## Mg3Sb2P4 (space group P-43m)
PET-OMAD-S (machine-learned potential) results
formation enthalpy: -0.09 eV per atom

## MnFeCo2Pt2Ni2 (space group P4mm), 1/1 superlattice
PBE results
average volume per atom: 12.6 Å³/atom